Simulation summary

Calculations on the barium tungstate (001)/indium(101) interface with r2SCAN+rVV10 with HSE06 band edges yield a Schottky barrier height for electrons of 1.86 eV.

Calculations on orthorhombic AlInN2(110) [wurtzite (10-10)] with a face-centered cubic gold(111) overlayer with r2SCAN+rVV10 with HSE06 band edges (remark: this method failed a lab check: a barrier's change between two metals on one substrate) yield a Schottky barrier height for electrons of 0.915 eV and a Schottky barrier height for holes of 1.60 eV.

With r2SCAN+rVV10 with HSE06 band edges, we obtain for the monolayer germanium monosulfide/titanium nitride (110) interface (remark: the sheet didn't stay whole; this method failed a lab check: a barrier's change between two contacts, against spectra) a Schottky barrier height for electrons of 1.41 eV and a Schottky barrier height for holes of 0.990 eV.

With r2SCAN+rVV10 with HSE06 band edges, we obtain for orthorhombic antimony trisulfide (100) with a MgCu2-type YNi2(100) overlayer (remark: this method failed a lab check: a barrier's change between two metals on one substrate) a Schottky barrier height for electrons of 0.541 eV and a Schottky barrier height for holes of 1.24 eV.

Calculations on silicon(001) contacted by IrGe with r2SCAN with HSE06 band edges yield a Schottky barrier height for electrons of 0.815 eV and a Schottky barrier height for holes of 0.304 eV.

With r2SCAN+rVV10 with HSE06 band edges, we obtain for hexagonal silicon nitride (10-10) with an α-Tl(0001) overlayer, fit 2 (remark: this method failed a lab check: a barrier's change between two metals on one substrate) a Schottky barrier height for electrons of 4.11 eV and a Schottky barrier height for holes of 1.68 eV.

Calculations on Fm-3m Ag(110) on I-42d CuGaSe2(110) with r2SCAN+rVV10 with HSE06 band edges (remark: this method failed a lab check: a barrier's change between two metals on one substrate) yield a Schottky barrier height for electrons of 0.650 eV and a Schottky barrier height for holes of 0.714 eV.

With r2SCAN+rVV10 with HSE06 band edges, we obtain for cubic carbon(100) with a hexagonal nickel antimonide (10-10) overlayer (remark: this method failed a lab check: a barrier's change between two metals on one substrate) a Schottky barrier height for electrons of 4.18 eV and a Schottky barrier height for holes of 1.12 eV.

Calculations on C-type lutetium pyrosilicate (010) with a rutile-type ruthenium dioxide (110) overlayer, fit 2 with r2SCAN+rVV10 with HSE06 band edges (remark: this method failed a lab check: a barrier's change between two metals on one substrate) yield a Schottky barrier height for electrons of 5.63 eV and a Schottky barrier height for holes of 1.10 eV.

With r2SCAN+rVV10 with HSE06 band edges, we obtain for orthorhombic antimony trisulfide (100) with a cubic YIr2(100) overlayer (remark: this method failed a lab check: a barrier's change between two metals on one substrate) a Schottky barrier height for electrons of 0.983 eV and a Schottky barrier height for holes of 0.802 eV.

With r2SCAN+rVV10 with HSE06 band edges, we obtain for Fm-3m Ir(100) on F-43m GaSb(100) (remark: this method failed a lab check: a barrier's change between two metals on one substrate) a Schottky barrier height for electrons of 0.680 eV and a Schottky barrier height for holes of -0.0652 eV.

Calculations on rhombohedral iridium trifluoride (0001) with a face-centered cubic gold(111) overlayer with r2SCAN+rVV10 with HSE06 band edges (remark: this method failed a lab check: a barrier's change between two metals on one substrate) yield a Schottky barrier height for electrons of 2.29 eV and a Schottky barrier height for holes of 0.943 eV.

Calculations on cubic silicon(111) with a face-centered cubic gold(111) overlayer with r2SCAN+rVV10 with HSE06 band edges (remark: this method failed a lab check: a barrier's change between two metals on one substrate) yield a Schottky barrier height for electrons of 0.765 eV and a Schottky barrier height for holes of 0.351 eV. As measured, Au on Si has a Schottky barrier for electrons of 0.8 eV (n-type Si) and a Schottky barrier for holes of 0.34 eV ((111) face, p-type, substrate heated during metal deposition, I-V).

With r2SCAN with HSE06 band edges, we obtain for gallium arsenide (001) contacted by Yb3Si5 (remark: this method failed a lab check: a barrier's change between two contacts on one III–V crystal; this method failed a lab check: a barrier's change between two nitrides or other such compounds on Si or Ge) a Schottky barrier height for electrons of 0.206 eV and a Schottky barrier height for holes of 1.02 eV.

With r2SCAN+rVV10 with HSE06 band edges, we obtain for monolayer phosphorene on Sn(100) (remark: this method failed a lab check: a barrier's change between two contacts, against spectra) a Schottky barrier height for electrons of 0.499 eV and a Schottky barrier height for holes of 1.02 eV.

With r2SCAN+rVV10 with HSE06 band edges, we obtain for orthorhombic lead chloride (100) with a cubic ruthenium aluminide (100) overlayer (remark: this method failed a lab check: a barrier's change between two metals on one substrate) a Schottky barrier height for electrons of 2.21 eV and a Schottky barrier height for holes of 2.04 eV.